Calculations on the aqueous conversion of [Ge(H2PO4)(H2O)3]⁺ (seesaw, singlet, ligand bound by 1 phosphoryl O, protonated at phosphoryl O ×2) to [Ge(H2PO4)(H2O)2]⁺ (trigonal pyramidal, singlet, ligand bound by 1 phosphoryl O, protonated at phosphoryl O ×2) (balanced by liquid water; ligand, in any protonation state: phosphate) with PBE0-D3(BJ)/SMD//B3LYP-D4 with no outer waters (remark: not checked against measurements) yield a standard Gibbs energy change (ΔG°, 25 °C) of 10.9 kJ/mol.

With DD-r2SCAN, we obtain for the H–P complex (Hᵢ–P_Si) in α-quartz SiO₂ (P3₂21) (spin magnetic moments of 1 and 0 μB in charge states +1 and 0, respectively, metastable in charge state +1) (remark: one charge is never the lowest (negative U); one vibration describes it poorly; such barriers missed their lab check, and real ones can be far lower) a hole capture barrier from Marcus theory (initial charge state 0) of 0.05 eV.

Calculations on the reaction HfCpCl* → Hf(Cp)* + Cl* on Si-terminated HfSi(210) (axes b < c < a) with RPBE//rev-vdW-DF2 (remark: this method puts whole depositions too far uphill) yield a reaction energy for separately adsorbed reactants and products of 0.80 eV.

With r2SCAN-D4/SMD//B3LYP-D4 with no outer waters and a literature proton hydration energy, we obtain for the aqueous equilibrium [Cd(C2H5O7P2)(H2O)4]⁻ ⇌ [Cd(C2H4O7P2)(H2O)4]²⁻ + H⁺ (ligand, in any protonation state: 1-hydroxyethane-1,1-diphosphonate) (remark: the same calculation in ωB97M-V/SMD missed its lab check; the method's mean absolute error on like measurements is 4.0 log units) an acid dissociation exponent at 25 °C of 11.2.

With r2SCAN+rVV10, we obtain for the reaction Si-OH + H2S → Si-SH + H2O of one molecule with one Si-OH bond in amorphous SiO2 with one OH group to six Si (modelled as Si36O75H6) (at one 1.62 Å bond picked as typical, with the attacked Si bonded to 4 O, and the leaving O to 1 H and 1 Si at an angle of 114° to the bond, in the product) (remark: the glass is a bond-switching model) a Bader atomic charge Q of the attacked silicon centre of 3.13 e and a q_Bader(S of the molecule) of -0.66 e.

Calculations on Li migration by the vacancy mechanism in VN (P-6m2) (on V's site, paired with a vacancy of V, rich limits set by the pure elements or spontaneous vacancies, ignoring other compounds) with PBEsol on r2SCAN geometries (remark: the same calculation in r2SCAN missed its lab check; a structure wasn't relaxed in its final electronic state; diffusion in real samples may be far faster) yield an activation energy for diffusion including vacancy formation in the vanadium-rich limit of 6.54 eV and an activation energy for diffusion including vacancy formation in the nitrogen-rich limit of 3.78 eV.

Calculations on a Zn atom (bonded to 4 O and 1 H; to 4 O without the defect; 1.74 Å from the defect) at an O vacancy with two H 4.1 and 4.2 Å away (charge 0; as two H on metals; the missing O was bonded to 4 In; the metals nearest to the vacant site are In at 2.3 Å, In at 2.6 Å, In at 2.6 Å, In at 2.8 Å and Zn at 3.0 Å) in non-crystalline In-Zn oxide of metal composition In:Zn = 1:2 with DFT (r2SCAN) (remark: such values missed their lab check; a learned potential made the glass) yield a zinc-67 quadrupolar coupling C_Q of -13.5 MHz and an EFG asymmetry parameter η of 0.63.

Calculations on the Ni–Ga complex (Niᵢ–Ga_Si) in Si-I (charge 0, spin 1/2, about Cs symmetry, nucleus: Ni with 5 Si at 2.31 to 2.36 Å and 1 Ga at 2.37 Å, part of the defect and with the most spin) with r2SCAN on HSE06 geometries yield a Voronoi atomic spin population ρ of 0.252 electrons.

With hybrid DFT (HSE06), we obtain for the Ta–Sn complex (Ta_Hf–Sn_Hf) in monoclinic HfO₂ (charge 0, spin 1/2, about C1 symmetry, nucleus: O with 3 Hf at 2.10 to 2.21 Å and 1 Sn at 2.36 Å, 2.36 Å from the atom with the most spin) (remark: this charge is never the stable one) a ¹⁷O principal hyperfine coupling constant (smallest in magnitude) of -58.6 MHz, a ¹⁷O principal hyperfine coupling constant (middle by magnitude) of -58.9 MHz, a ¹⁷O principal hyperfine coupling constant (largest in magnitude) of -80.1 MHz and a core contribution to the ¹⁷O Fermi contact term of 4.78 MHz.

With DFT (r2SCAN), we obtain for Cu replacing Ga in ordered Ga₀.₂₅Al₀.₇₅P (P4̄3m) (ordered phase of the alloy) a Q_Bader(Cu), q = +1 of 0.40 e, a Q_Bader(Cu), q = 0 of 0.39 e, a Q_Bader(Cu), q = -1 of 0.37 e and a Q_Bader(Cu), q = -2 of 0.27 e.

With DFT (r2SCAN), we obtain for Ni on Al's site in V2AlC (P63/mmc) (remark: not checked against measurements) a solution energy of Ni relative to bulk Ni and bulk Al of 0.90 eV.

Calculations on an O atom (bonded to 2 In, 1 Ga and 1 Zn; 3.13 Å from the defect) at an O vacancy holding one H (charge +1; as H on metal; the missing O was bonded to 1 In, 2 Ga and 1 Zn; nearest metals Ga at 1.8 Å, In at 2.0 Å, Ga at 2.6 Å, Zn at 3.1 Å and Ga at 3.2 Å) in amorphous phase of In-Ga-Zn-O with 3:2:1 cation stoichiometry with DFT (r2SCAN) (remark: not checked against measurements; a learned potential made the glass; without the cell's charged background, about 0.2 eV higher per unit of positive charge; with the core hole its sign may differ) yield an initial-state O 1s binding energy relative to the average for oxygen in the defect-free film of 0.28 eV and an initial-state ΔBE(O 1s) vs. the same atom without the defect of -0.13 eV.

Calculations on an O atom (bonded to 3 Ga at 1.83 to 1.99 Å) in non-crystalline In-Ga oxide of metal composition In:Ga = 1:5 (defect-free, melt-quenched sample 7) with LAK on r2SCAN geometries (remark: such values missed their lab check; a learned potential made the glass; the sign means little, as η is near 1) yield a C_Q(¹⁷O) of -4.69 MHz.

Calculations on one H2 molecule in a-As₂Se₃ (at rest in the deepest energy well of a single cell, centered 3.09 Å from the closest atom of the undisturbed matrix, with a closest contact of 2.98 Å between H and Se) with r2SCAN+rVV10 (remark: a learned potential made the glass) yield a q_Bader(molecule) of -0.03 e, an intramolecular bond length of 0.750 Å, a max. glass-atom displacement of 0.32 Å and an energy cost of deforming the glass of 0.02 eV.

Calculations on solution-phase (water) cleavage of Si-H in cluster SiH(CH₃)₂-H representing H-rich SiC or SiCO, by HF₂⁻ (3 additional explicit water molecules, 1 M etchant, direct pathway without adduct formation) with PBE0-D3(BJ)/SMD//B3LYP-D4 (remark: this method missed its lab check) yield a Gibbs free energy barrier at 25 °C (largest rise from the reactants or any preceding minimum) of 89.1 kJ/mol and a log10 of the Eyring rate constant per bond (s⁻¹) at 25 °C and 1 M etchant of -2.8.

With r2SCAN+rVV10, we obtain for polar Pca2₁ ZrO₂ with cation-site Y and anion-site Cl fractions of 3.12% and 1.56% respectively (no applied stress, one quasirandom Zr₃₁YO₆₃Cl supercell, single-domain homogeneous reversal, Pbcm-mediated, O crossing from one side of the cation planes to the other) a transition-state cell volume normalised by the number of cation sites of 33.58 Å³ and a computed energy band gap (at the transition state) of 4.34 eV.